DFT results

- BiNi$_{2}$Se$_{3}$ (No. 164): DFT (r2SCAN) field gradient Vzz (Bi) 17.5 ×10²¹ V/m², field gradient's asymmetry (Bi) 0.20, quadrupole coupling size (Bi) 178 MHz, highest NQR line (Bi) 29.6 MHz, field gradient Vzz (Se) -6.12 ×10²¹ V/m², field gradient's asymmetry (Se) 0.40
- Ag$_{2}$PS$_{5}$ (No. 8): r²SCAN+rVV10 field gradient Vzz (Ag) 11.5 ×10²¹ V/m², field gradient's asymmetry (Ag) 0.33, field gradient Vzz (P) 1.16 ×10²¹ V/m², field gradient's asymmetry (P) 0.44
- TaFe2B (Cmcm): DFT (r2SCAN) field gradient Vzz (Ta) 8.66 ×10²¹ V/m², field gradient's asymmetry (Ta) 0.88, quadrupole coupling size (Ta) 664 MHz, highest NQR line (Ta) 130 MHz, field gradient Vzz (Fe) 1.94 ×10²¹ V/m², field gradient's asymmetry (Fe) 0.91
- Rb$_{2}$AgSbCl$_{6}$ (No. 14): r²SCAN+rVV10 field gradient Vzz (Sb) -0.51 ×10²¹ V/m², field gradient's asymmetry (Sb) 0.84, quadrupole coupling size (Sb) 6.74 MHz, highest NQR line (Sb) 1.83 MHz
- Rh$_{2}$PdPt$_{3}$ (No. 123): DFT (r2SCAN) field gradient Vzz (Rh) -0.96 ×10²¹ V/m², field gradient's asymmetry (Rh) 0.00, field gradient Vzz (Pd) 0.92 ×10²¹ V/m², field gradient's asymmetry (Pd) 0.00, quadrupole coupling size (Pd) 14.7 MHz, highest NQR line (Pd) 4.41 MHz
- ZrSiSe (No. 129): DFT (r2SCAN) field gradient Vzz (Zr) 2.97 ×10²¹ V/m², field gradient's asymmetry (Zr) 0.00, quadrupole coupling size (Zr) 12.7 MHz, highest NQR line (Zr) 3.80 MHz, field gradient Vzz (Si) -5.20 ×10²¹ V/m², field gradient's asymmetry (Si) 0.00
- Cs$_{2}$OsO$_{2}$Br$_{4}$ (No. 139): r²SCAN+rVV10 field gradient Vzz (Cs) -4.45 ×10²¹ V/m², field gradient's asymmetry (Cs) 0.00, quadrupole coupling size (Cs) 0.369 MHz, highest NQR line (Cs) 0.079 MHz, field gradient Vzz (O) -9.15 ×10²¹ V/m², field gradient's asymmetry (O) 0.00
- V4Mo3Al (P4/mmm): DFT (r2SCAN) field gradient Vzz (V) 2.03 ×10²¹ V/m², field gradient's asymmetry (V) 0.93, quadrupole coupling size (V) 2.55 MHz, highest NQR line (V) 0.496 MHz, field gradient Vzz (Al) -0.16 ×10²¹ V/m², field gradient's asymmetry (Al) 0.00